First-principles data

We ran HSE06 on TiCo3B2 [P6/mmm] (remark: doubtful; without LO-TO splitting) and found that its highest Γ-point phonon frequency is 735 cm-1.

We ran r²SCAN on Cs2CeI6 [Fm-3m] (remark: without LO-TO splitting) and found that its highest Γ-point phonon frequency is 164 cm-1.

We ran PET-OMat-S (machine-learned potential) on ordered RuSi0.5Ge0.5 [P21, No. 4] (remark: without LO-TO splitting) and found that its highest Γ-point phonon frequency is 409 cm-1.

When CdMg5S5Se [P3m1, No. 156] is calculated with r²SCAN (remark: without LO-TO splitting), the highest Γ-point phonon frequency is 399 cm-1.

We ran PET-OMAD-S (machine-learned potential) on RbKHgSb [P-3m1, No. 164] (remark: without LO-TO splitting) and found that its highest Γ-point phonon frequency is 121 cm-1.

We ran MACE-MPA-0 (machine-learned potential) on YS2 [C2/m] (remark: without LO-TO splitting) and found that its highest Γ-point phonon frequency is 508 cm-1.

When Nb3Co3Ge2Si [P-62m, No. 189] is calculated with PET-OMat-S (machine-learned potential) (remark: without LO-TO splitting), the highest Γ-point phonon frequency is 369 cm-1.

When Sr2BiTaO6 [Amm2, No. 38] is calculated with MACE-MPA-0+D3(BJ) (machine-learned potential) (remark: doubtful: it relaxed to a cell whose proportions differ from the given one's by over 8%; without LO-TO splitting), the highest Γ-point phonon frequency is 840 cm-1.

We ran rVV10 on C3S8 [P-1, No. 2] (under an applied pressure of 4.5 GPa) (remark: without LO-TO splitting) and found that its highest Γ-point phonon frequency is 1412 cm-1.

When Ir4Zn3Si [I4/mmm] is calculated with HSE06 (remark: without LO-TO splitting), the highest Γ-point phonon frequency is 324 cm-1.

We ran PET-MAD-S 1.6 (machine-learned potential) on TaRu7 [Fm-3m, No. 225] (remark: without LO-TO splitting) and found that its highest Γ-point phonon frequency is 202 cm-1.

When Pb3Fe2O4Cl2 [I4/mmm] is calculated with PET-OMat-S (machine-learned potential) (remark: without LO-TO splitting), the highest Γ-point phonon frequency is 491 cm-1.

We ran MACE-MPA-0 (machine-learned potential) on MgTiPt4Ga2 [Amm2, No. 38] (remark: without LO-TO splitting) and found that its highest Γ-point phonon frequency is 262 cm-1.

We ran PBEsol on Pt3Ni4Sn [C2/m, No. 12] (remark: without LO-TO splitting) and found that its highest Γ-point phonon frequency is 244 cm-1.

When Mg2Sb2O7 [C2/m, No. 12] is calculated with PBEsol (remark: without LO-TO splitting), the highest Γ-point phonon frequency is 932 cm-1.

We ran PET-OMat-S (machine-learned potential) on Ba2ZnSeO6 [Fm-3m, No. 225] (remark: without LO-TO splitting) and found that its highest Γ-point phonon frequency is 582 cm-1.

When Li2LaRuO6 [Fm-3m] is calculated with PBEsol (remark: without LO-TO splitting), the highest Γ-point phonon frequency is 826 cm-1.

When ZnPd2In [P63/mmc, No. 194] is calculated with PBEsol (remark: without LO-TO splitting), the highest Γ-point phonon frequency is 204 cm-1.

We ran MACE-MPA-0 (machine-learned potential) on Co2Ag2GaSb [P-6m2, No. 187] (remark: without LO-TO splitting) and found that its highest Γ-point phonon frequency is 203 cm-1.

We ran r²SCAN on PuIn2 [Fd-3m, No. 227] (remark: doubtful; without LO-TO splitting) and found that its highest Γ-point phonon frequency is 209 cm-1.

When W2Ru5Pt [Amm2, No. 38] is calculated with PET-OMat-S (machine-learned potential) (remark: without LO-TO splitting), the highest Γ-point phonon frequency is 247 cm-1.

When MoFeIrGe [F-43m, No. 216] is calculated with PET-OMat-S (machine-learned potential) (remark: not the ground state; without LO-TO splitting), the highest Γ-point phonon frequency is 204 cm-1.

We ran PET-OMAD-S (machine-learned potential) on Cu7In [Fm-3m, No. 225] (remark: without LO-TO splitting) and found that its highest Γ-point phonon frequency is 257 cm-1.

We ran PBEsol on ZnCN2 [R-3m, No. 166] (remark: without LO-TO splitting) and found that its highest Γ-point phonon frequency is 2073 cm-1.

We ran HSE06 on Rh2B3 [P63/mmc, No. 194] (remark: without LO-TO splitting) and found that its highest Γ-point phonon frequency is 664 cm-1.

When ordered In0.25Al0.75P [Amm2, No. 38] (-2% isotropic strain within the (100) plane) is calculated with PBEsol (remark: without LO-TO splitting), the highest Γ-point phonon frequency is 451 cm-1.

When ZrNbCrC [P-6m2] is calculated with PET-OMat-S (machine-learned potential) (remark: without LO-TO splitting), the highest Γ-point phonon frequency is 571 cm-1.

When Cs2K2HfSe4 [C222, No. 21] is calculated with PBEsol (remark: without LO-TO splitting), the highest Γ-point phonon frequency is 240 cm-1.

We ran r2SCAN+D3(BJ) on C12H4I4O2S4 [P-1, No. 2] (under an applied pressure of 1.5 GPa) (remark: without LO-TO splitting) and found that its highest Γ-point phonon frequency is 3238 cm-1.

We ran HSE12s on Nb3Mo5 [P4/mmm, No. 123] (remark: without LO-TO splitting) and found that its highest Γ-point phonon frequency is 284 cm-1.

When Sr3Ga2As4 [C2/m, No. 12] is calculated with PET-OMAD-S (machine-learned potential) (remark: without LO-TO splitting), the highest Γ-point phonon frequency is 248 cm-1.

We ran r2SCAN+D3(BJ) on GeH3Cl [Cmc21, No. 36] (under an applied pressure of 1 GPa) (remark: without LO-TO splitting) and found that its highest Γ-point phonon frequency is 2249 cm-1.